{"compound": "trigonal antimony selenobromide", "space_group": "P3m1, trigonal", "system": "P3m1-type order, 12% pairs of dissimilar atoms", "method": "PET-OMat-S (machine-learned potential)", "remark": "doubtful: it includes the strain energy of another functional's geometry", "ΔE relative to the P63mc configuration [meV atom⁻¹]": 147.9}